Simulation summary

Within SCAN, ZnCdSiGeAs4 in I-4, No. 82 (remark: doubtful: it includes the strain energy of another functional's geometry) is found to have a ΔEf of -0.17 eV atom⁻¹.

Within PBEsol, MoCoGa in F-43m is found to have a Hill shear modulus of 95.86 GPa, a Hill-averaged Young's modulus of 248.7 GPa, a c11 of 333.3 GPa, a c12 of 139.9 GPa, a c44 of 95.31 GPa and a VRH Poisson's ratio of 0.297.

The neutral Vac(O) defect (site 3 of 3) in CuLaO3 in P2_1/c, No. 14 (40-atom cell, from the pure elements) was studied in PBEsol+D3 (remark: doubtful: it includes the strain energy of another functional's geometry), where its defect formation energy equals 1.41 eV.

Within r2SCAN, the (110) surface of Sc3PdNi2 in P4/mmm (9.0 Å film) is found to have a D(E) averaged from about 0.2 eV below to about 0.2 eV above EF of 0.613 states/eV per atom.

Within PBEsol, a (10-10) slab of Bi2RhMg6 in P-62m, No. 189 (21.1 Å film) is found to have a D(E) averaged from about 0.2 eV below to about 0.2 eV above EF of 0.273 states/eV per atom.

A (110) slab of RuMnNbTi in F-43m, No. 216 (4.3 Å film) was studied in PBEsol+SOC, where its magnetic moment per atom equals 0.56 Bohr magnetons per atom.

Within PBEsol, the neutral Ru(i) defect in RuY8 in P-62m, No. 189 (27-atom cell) is found to have a D(E) averaged from about 0.4 eV below to about 0.4 eV above EF of 1.161 states/eV per atom.

A (11-20) slab of InCuPd2 in P3m1, No. 156 (7.3 Å film) was studied in HISS, where its calculated band gap equals 0.00 eV.